| Compound | Case | Theory | Remark | Result |
|---|---|---|---|---|
| MoO2Br2 + HOSiH2OSiH2OH → MoO2(OSiH2OSiH2OH)Br + HBr transition state (gas phase) | singlet path; second reactant: a molecular model of a pair of neighbouring silanols; surface modeled: silica | ωB97X-D3(BJ) | another of the model's groups binds in the highest saddle, which may lie too low | d(Mo–Br) of the breaking bond 2.90 Å; Mayer bond index of the breaking Mo···Br bond 0.48; d(H–O) of the breaking bond 1.38 Å; Mayer bond index of the breaking H···O bond 0.22; length of the developing molybdenum–oxygen bond 2.01 Å; Mayer bond order (MBO) of the Mo–O bond being formed 0.60 |
| gas-phase reaction MoO2Br2 + cyclo[NHSiH2NHSiH2] → MoO2(NHSiH2NHSiH2Br)Br | second reactant: a molecular model of a silazane ring of two Si; surface modeled: silicon nitride | ωB97X-D3(BJ) | the new group bends back onto the metal, which a surface may not allow | Mo···Br separation in the product after cleavage of this bond 5.58 Å; Mayer bond order of the broken Mo-Br bond in the product 0.00; distance between the newly bonded Mo and N atoms in the product 1.95 Å; Mo–N Mayer bond order in the product (new bond) 0.99; distance between the newly bonded Si and Br atoms in the product 2.23 Å; Si–Br Mayer bond order in the product (new bond) 1.12 |
| gas-phase reaction MoO2Br2 + Si(NH2)4 → MoO2(NHSi(NH2)3)Br + HBr | second reactant: a molecular model of an amino group; surface modeled: silicon nitride | ωB97X-D3(BJ) | - | reacting Mo-Br bond length in reactant 1 2.38 Å; Mayer bond order of the first reactant's reacting molybdenum–bromine bond 1.03; q_Hirshfeld(Mo) in the first reactant 0.83 e; length of the hydrogen–nitrogen bond that reacts in the second reactant 1.01 Å; Mayer's bond order for the reacting hydrogen-nitrogen bond in the second-listed reactant 0.95 |
| reactant complex of the gas-phase reaction MoO2Br2 + Si(O)(OSiH3)2 → MoO2(OSiBr(OSiH3)2)Br | singlet; second reactant: a molecular model of a silanone, which is an Si=O; surface modeled: silica | ωB97X-D3(BJ) | - | length of the Mo–Br bond that is cleaved in the reaction 2.66 Å; MBO of the Mo–Br bond that breaks in the reaction 0.64; Mo–O distance (bond formed in the reaction) 4.40 Å; Mayer bond order of the Mo–O bond formed in the reaction 0.00; Si–Br distance (bond formed in the reaction) 2.36 Å; Mayer bond order of the Si–Br bond formed in the reaction 0.74 |
| gaseous MoBr2(CO)2⁺ | doublet, cation of: dibromodicarbonylmolybdenum | ωB97X-D3(BJ) | - | centre-to-ligand Mo–Br distance 2.316 Å; minimum Mo–C distance between central atom and ligand 2.033 Å; longest Mo–C distance from the central atom to a ligand 2.066 Å; θ_Br-Mo-Br 126 deg; smallest Br–Mo–C bond angle 105 deg; widest angle at molybdenum between Mo–Br and Mo–C bonds 110 deg |
| TS of the ligand exchange MoO2Br2(g) + Al(C2H5)3(g) → MoO2(C2H5)Br(g) + Al(C2H5)2Br(g) | reaction path with 2S+1 = 1 | ωB97X-D3(BJ) | - | d(Mo–Br) of the breaking bond 2.38 Å; Mayer bond index of the breaking Mo···Br bond 1.12; d(Al–C) of the breaking bond 2.01 Å; Mayer bond index of the breaking Al···C bond 0.87; length of the developing molybdenum–carbon bond 3.15 Å; Mayer bond order (MBO) of the Mo–C bond being formed 0.19 |
| an intermediate of the gas-phase ligand exchange MoO2Br2 + AlH(CH3)2 → MoH(O)2Br + Al(CH3)2Br | singlet, with both the old and the new bonds | ωB97X-D3(BJ) | - | length of the Mo–Br bond that is cleaved in the reaction 2.64 Å; MBO of the Mo–Br bond that breaks in the reaction 0.62; length of the Al–H bond that is cleaved in the reaction 1.73 Å; MBO of the Al–H bond that breaks in the reaction 0.34; Mo–H distance (bond formed in the reaction) 1.80 Å; Mayer bond order of the Mo–H bond formed in the reaction 0.54 |
| gas-phase ligand-exchange reaction MoBr4 + Al(CH3)2Cl → MoBr3Cl + Al(CH3)2Br | - | ωB97X-D3(BJ) | - | reacting Mo-Br bond length in reactant 1 2.36 Å; Mayer bond order of the first reactant's reacting molybdenum–bromine bond 1.17; q_Hirshfeld(Mo) in the first reactant 0.49 e; length of the aluminum–chlorine bond that reacts in the second reactant 2.11 Å; Mayer's bond order for the reacting aluminum-chlorine bond in the second-listed reactant 1.14; Hirshfeld charge on Al in the second reactant 0.58 e |
| gas-phase ligand-exchange reaction MoO2Br2 + AlH3 → MoH(O)2Br + AlH2Br | - | ωB97X-D3(BJ) | - | reacting Mo-Br bond length in reactant 1 2.38 Å; Mayer bond order of the first reactant's reacting molybdenum–bromine bond 1.03; q_Hirshfeld(Mo) in the first reactant 0.83 e; length of the aluminum–hydrogen bond that reacts in the second reactant 1.59 Å; Mayer's bond order for the reacting aluminum-hydrogen bond in the second-listed reactant 0.95; Hirshfeld charge on Al in the second reactant 0.49 e |
| activated complex of the gas-phase reaction in which Si2H6 silylates MoO2Br2 to yield MoO2(SiH3)Br and SiH3Br | reaction path with 2S+1 = 1 | ωB97X-D3(BJ) | - | d(Mo–Br) of the breaking bond 2.63 Å; Mayer bond index of the breaking Mo···Br bond 0.61; breaking Si–Si bond length 2.75 Å; Mayer bond order (MBO) of the Si–Si bond being broken 0.29; length of the developing molybdenum–silicon bond 2.53 Å; Mayer bond order (MBO) of the Mo–Si bond being formed 0.83 |